## Nb2Ga3Al3 [P-4m2]
SCAN results
computed gap between filled and empty levels: 0.000 eV

## hexagonal Y2Co12P7 [P-6], lanthanum incorporated on the yttrium sublattice (15-fold site), 1 in 4
r2SCAN+rVV10 results
remark: doubtful: it includes the strain energy of another functional's geometry
substitution energy: 1.02 eV

## orthorhombic Ti3Cu6Al [Amm2]
PET-OMat-S (machine-learned potential) results
shear modulus (Hill average): 43.03 GPa
Young's modulus (Hill average): 116.2 GPa
Poisson's ratio (Hill average): 0.351

## monoclinic BiInSb2Se6 [Cm]
LDA results
remark: doubtful: it includes the strain energy of another functional's geometry
formation energy: -0.30 eV/atom

## tetragonal CaMgIn [I4/mmm]
mTASK results
density of states within about 0.4 eV of the Fermi level: 0.516 states/eV per atom

## tetragonal In2GaP2As [I-4m2], silicon incorporated on the gallium sublattice, 1 in 5
r2SCAN results
lattice constant a: 4.120 Å
lattice constant c: 17.45 Å
mean distance from the doped site to its 4 nearest neighbours: 2.320 Å
change in volume per atom: 0.088 %

## M-yttrium tantalate, iridium incorporated on the yttrium sublattice, 1 in 4
HSE06 results
lattice constant a: 6.952 Å
lattice constant b: 10.97 Å
lattice constant c: 4.975 Å
mean distance from the doped site to its 8 nearest neighbours: 2.365 Å
change in volume per atom: -1.962 %

## A15 V3Sb, indium incorporated on the antimony sublattice, 1 in 8
HSE06 results
density of states within about 0.4 eV of the Fermi level: 0.487 states/eV per atom